{"formula": "GeS", "case": "nanosheet, in-plane strain: +1%, biaxial", "xc": "BLYP", "strain energy per atom [meV per atom]": 0.829, "mean normal membrane stress (tension positive) [N/m]": 0.276}
{"formula": "WMo3Te8", "sg": "Imm2", "xc": "rev-vdW-DF2", "cell length a [angstrom]": 3.535, "b [angstrom]": 28.14, "c [angstrom]": 6.123, "calculated density [g/cm3]": 8.139, "mean nearest-neighbour distance [angstrom]": 2.732, "smallest first-neighbour distance of tellurium [angstrom]": 2.731}
{"formula": "orthorhombic SnSi₂O₆", "sg": "C222", "case": "at 2.5 GPa", "xc": "GGA-PBE", "cell length a [angstrom]": 5.215, "b [angstrom]": 9.435, "c [angstrom]": 5.875, "calculated density [g/cm3]": 3.112, "mean nearest-neighbour distance [angstrom]": 1.654, "smallest first-neighbour distance of tin [angstrom]": 1.937}
{"formula": "rhombohedral Zn₃Mg₄O₇", "sg": "R3m", "xc": "MACE-MPA-0 (machine-learned potential)", "lowest ω_opt(Γ) (< 0 if imaginary) [cm-1]": 66.87}
{"formula": "rhombohedral Sn₃Mg₂O₅", "sg": "R3m", "xc": "GGA-PBE", "calculated density [g/cm3]": 4.878, "mean nearest-neighbour distance [angstrom]": 2.118, "cell length a [angstrom]": 3.331, "c [angstrom]": 51.50, "⟨dNN⟩ (Sn site, 4-fold coordination) [angstrom]": 2.395}
{"formula": "orthorhombic SnSi₅", "sg": "Imm2", "case": "-3% equibiaxial strain in (001)", "xc": "GGA-PBEsol", "atomic volume [A^3/atom]": 21.3}
{"formula": "tetragonal InLiCs₂Cl₆", "sg": "P4/mmm", "case": "+1.6% equibiaxial strain in (001)", "xc": "MACE-MPA-0 (machine-learned potential)", "strain energy per atom [meV per atom]": 1.968, "direction-averaged in-plane stress σip (positive for tension) [GPa]": 0.606}
{"formula": "tetragonal NiSi₂", "sg": "I4/mmm", "xc": "PW91", "total density of states (TDOS) at EF [states/eV per atom]": 0.567, "mean magnitude of the group velocity on the Fermi surface [10⁵ m/s]": 6.259}